PET-OMAD-S (machine-learned potential) gives InGa$_3$AsP$_3$ (space group R3m, no. 160) a volume of 22.1 Å³ per atom.
r²SCAN gives HgInSe (space group P-6m2) a volume of 32.9 Å³ per atom.
BEEF-vdW predicts that Ti$_3$PtS$_4$Se$_2$Te$_2$ (space group P1, no. 1) has a volume of 24.0 Å³ per atom.
PET-MAD-S 1.6 (machine-learned potential) gives RbHgF (space group P4/nmm) a volume of 26.3 Å³ per atom.
PBEsol gives La3SbBiAs (space group C2/c) (at 0.5 GPa) a volume of 32.1 Å³ per atom.
AM05 predicts that CaMgO$_2$ (calcium magnesium oxide) (space group Pmmn, no. 59) (under biaxial strain of +1.6% in the (001) plane) has a volume of 12.0 Å³ per atom.
SevenNet-l3i5 (machine-learned potential) predicts that In$_3$Ga$_2$P$_2$Sb$_3$ (space group R3m, no. 160) (under uniaxial strain of -0.5% in the [0001] direction) has a volume of 29.6 Å³ per atom.
PET-OMat-S (machine-learned potential) gives intermetallic FeNi$_4$ (space group Immm, no. 71) a volume of 10.9 Å³ per atom.
PBEsol gives Y$_2$BiSbTe$_6$ (space group Pm, no. 6) a volume of 31.4 Å³ per atom.
r²SCAN predicts that intermetallic Ta$_2$AuAl (space group I4/mmm, no. 139) has a volume of 16.8 Å³ per atom.
r²SCAN gives Cu$_2$Ga$_2$SeTe$_3$ (space group C2, no. 5) (under biaxial strain of -1.2% in the (001) plane) a volume of 25.5 Å³ per atom.
LDA predicts that InAl$_4$N$_5$ (indium aluminum nitride) (space group I$\bar{4}$, no. 82) has a volume of 11.1 Å³ per atom.
PET-MAD-S 1.6 (machine-learned potential) gives BaYSe2F (space group P4/mmm) (-3% biaxial strain in the (001) plane) a volume of 25.9 Å³ per atom.
PET-OMAD-S (machine-learned potential) predicts that Al5As2Sb3 (space group R-3m) (-3% biaxial strain in the (11-20) plane) has a volume of 20.2 Å³ per atom.
HSE06 gives AlGa$_3$Sb$_3$As (space group Pm, no. 6) a volume of 27.4 Å³ per atom.
HSE06 predicts that intermetallic HfTi$_2$Zn$_3$ (space group P4/mmm, no. 123) has a volume of 16.2 Å³ per atom.